Computed values

We ran r²SCAN+rVV10 on an unsupported 8-cation-layer (110) slab cleaved from ferroelectric o-HfO2 (Pca21) (bulk P along [001], H2O surface density of 5 per 36 Å² on each of the two faces) (remark: not checked against measurements; some molecules are loosely bound and turn easily; sensitive to the arrangement of H) and found that its average cation Bader charge in cation layer 1 (counted from the surface with the higher vacuum level) is 2.68 e, its average cation Bader charge in cation layer 2 (counted from the surface with the higher vacuum level) is 2.66 e, its average cation Bader charge in cation layer 3 (counted from the surface with the higher vacuum level) is 2.66 e, its average cation Bader charge in cation layer 4 (counted from the surface with the higher vacuum level) is 2.66 e, its average cation Bader charge in cation layer 5 (counted from the surface with the higher vacuum level) is 2.66 e and its average cation Bader charge in cation layer 6 (counted from the surface with the higher vacuum level) is 2.66 e. When an antipolar o-ZrO2 (100) film (Pbca, freestanding, 6 cation layers thick) (Miller indices based on a 10.1 × 5.3 × 5.1 Å unit cell, each surface carrying 2 extra O in peroxide form per 27 Å² cell) is calculated with r²SCAN+rVV10 (remark: not checked against measurements), the average Bader charge per cation in cation layer 1 from each surface, both sides averaged is 2.60 e, the average Bader charge per cation in cation layer 2 from each surface, both sides averaged is 2.68 e and the average Bader charge per cation in cation layer 3 from each surface, both sides averaged is 2.68 e.